DFT results

- Ti$_2$Hf$_2$C$_3$N [R-3m], -3% [0001] uniaxial strain: GGA-PBE mean transverse strain 0.632 %
- TaWMo2N4 [P3m1], +0.5% uniaxial strain along [0001]: GGA-PBEsol mean transverse strain -0.119 %
- Ni$_2$PdCo$_2$Fe$_5$ [P4/mmm], -1.5% [001] uniaxial strain: GGA-PBE mean transverse strain 0.588 %
- AlTa$_3$C$_2$ MAX phase, +1% [0001] uniaxial strain: r²SCAN mean transverse strain -0.225 %
- wurtzite boron nitride, -1.6% [11-20] uniaxial strain: GGA-PBE mean transverse strain 0.147 %
- VHfSSe3 [P3m1], -1% uniaxial strain along [11-20]: PBE+D3(BJ) mean transverse strain 0.211 %
- WO$_3$ (tungstia) [P4/nmm], +2% [110] uniaxial strain: GGA-PBEsol mean transverse strain -0.329 %
- ordered WS$_{1.75}$Te$_{0.25}$ [P3m1], +3% [11-20] uniaxial strain: PBE+D3(BJ) mean transverse strain -0.510 %
- 2H-carborundum, +0.5% [0001] uniaxial strain: GGA-PBE mean transverse strain -0.040 %
- delta2-molybdenum mononitride, +1% [1-100] uniaxial strain: DFT-LDA mean transverse strain -0.246 %
- tetragonal hafnium(IV) oxide, +1.5% [001] uniaxial strain: GGA-PBEsol mean transverse strain -0.158 %
- Mo2GaC MAX phase [P63/mmc], -2.4% uniaxial strain along [1-100]: GGA-PBEsol mean transverse strain 0.671 %
- ordered Mg$_{0.25}$Zn$_{0.75}$O [P3m1], -3% [0001] uniaxial strain: GGA-PBE mean transverse strain 0.956 %
- ordered W$_{0.375}$Mo$_{0.625}$N [P3m1], +1.6% [0001] uniaxial strain: r²SCAN mean transverse strain -0.362 %
- Pd6AlBi [P4/mmm], -0.5% uniaxial strain along [001]: GGA-PBEsol mean transverse strain 0.192 %
- Zr$_5$Ge$_3$ [P6$_3$/mcm], +1% [0001] uniaxial strain: GGA-PBEsol mean transverse strain -0.153 %
- Fe5Co2Pt2Ni [P4/mmm], +1% uniaxial strain along [110]: GGA-PBEsol mean transverse strain -0.325 %
- Co$_6$MoNb [P-6m2], -2.4% [11-20] uniaxial strain: GGA-PBE mean transverse strain 0.666 %
- MAX-phase GaTa$_2$C, +1% [0001] uniaxial strain: GGA-PBE mean transverse strain -0.339 %
- ordered AlTe$_{0.25}$Se$_{0.25}$S$_{0.5}$ [P3m1], +1% [11-20] uniaxial strain: PBE+D3(BJ) mean transverse strain -0.242 %
- TiSn2S2Se4 [P3m1], -2% uniaxial strain along [11-20]: PBE+D3(BJ) mean transverse strain 0.516 %
- SnSi7 [P3m1], +1.2% uniaxial strain along [0001]: r²SCAN mean transverse strain -0.166 %
- Sn$_3$Sr$_2$BaO$_9$ [P4/mmm], +0.8% [110] uniaxial strain: r²SCAN mean transverse strain -0.194 %
- ordered Hf$_{0.5}$Zr$_{0.5}$O$_2$ [P-4m2], +3.6% [001] uniaxial strain: GGA-PBEsol mean transverse strain -0.361 %